Simulation summary

4H-silicon carbide [P6_3mc, #186], beryllium–boron complex (Be_Si–B_C), charge-state-specific ground-state geometry by DFT-r2SCAN (remark: the pair may not be bound; not checked against measurements) => min eig(Pij), elastic dipole tensor, q = -3, EF − E_VBM = 0 (positive for expansion) 2.6 eV, middle principal elastic dipole moment at charge -3, Fermi level at VBM (sign convention: positive expands the crystal) 2.9 eV, highest elastic dipole principal value for the defect with charge -3, Fermi level at the top of the valence band (expansion positive) 14.7 eV
amorphous gallium-zinc oxide (1:1 Ga:Zn), Zn atom (bonded to 4 O; 3.87 Å from the defect) at an O vacancy (charge +2; the missing O was bonded to 2 Ga and 2 Zn; nearest metals Ga at 2.2 Å, Zn at 2.4 Å, Zn at 2.5 Å, Ga at 2.6 Å and Ga at 3.2 Å) by HSE06 on r2SCAN geometries (remark: such values missed their lab check; a learned potential made the glass) => QCC C_Q for Zn-67 17.9 MHz
MoO2(acac)2 on Mo(321) bearing 7.8 H per square nanometre, 1.67 nm² cell, acac: acetylacetonate by rev-vdW-DF2 => adsorbate net charge from Bader charge analysis -3.15 e, ΔWF on adsorption -1.08 eV, highest harmonic wavenumber of the adsorbate 3109 cm-1
amorphous HfO2 with 6.7 F per nm², Si atom (in Cl5Si2; bonded to 3 Cl and Si) of reacted Si2Cl6 (split into Cl5FSi2 (with F from the slab, on Hf) and Cl (on Hf)), coverage 0.84 per nm² by HSE06 ΔSCF on r2SCAN+rVV10 geometries (remark: its lab check passed, but had no case like this; one small patch, and a learned potential made the glass; the surface is metastable, as it has a lower form; other products may be lower) => binding energy Eb of the silicon 2p3/2 level with respect to the vacuum level of the surface without adsorbates (calibrated to one measured line) 109.23 eV
platinum silicide [Pnma, #62], N at a vacancy of Pt near Pt on Si's site by LAK + defect scattering theory (remark: not checked against measurements; the crystal distorts easily, so it may depend on the cell; may depend on the cell's size) => isotropic average of the dilute-limit defect resistivity per at.% 60.2 μΩ cm per at.%
cation-deficient wurtzite Al0.75Sc0.25N with 2.08% of cation sites vacant to compensate O on 6.25% of anion sites, (0001) thin film, in-plane biaxial strain -2%, one Al35Sc12N45O3 quasirandom supercell, homogeneous ferroelectric switching along the path through the planar h-BN-like configuration by HSE06 on r2SCAN+rVV10 geometries => computed bandgap energy (at the transition state) 3.12 eV
Al_Ga near the a-Al2O3/a-InGa3Zn2O8 interface, distance to interface 1 = 2.1 Å, in a-InGa3Zn2O8, O coordination number 4 by DFT-r2SCAN (remark: one site in one model; shallow levels aren't counted) => Fermi-level-independent charge state in the band gap of amorphous InGa3Zn2O8 0.00 e
a-InGaZnO (In:Ga:Zn = 1:3:2), O atom (bonded to 2 In and 2 Zn; 3.70 Å from the defect) at an O vacancy (charge +2; the missing O was bonded to 1 In, 1 Ga and 2 Zn; nearest metals Ga at 2.0 Å, Zn at 2.1 Å, Zn at 2.5 Å, In at 2.7 Å and Ga at 3.5 Å) by LAK on r2SCAN geometries (remark: such values missed their lab check; a learned potential made the glass; includes a lasting rearrangement of the glass) => nuclear quadrupole coupling constant C_Q of ¹⁷O -1.91 MHz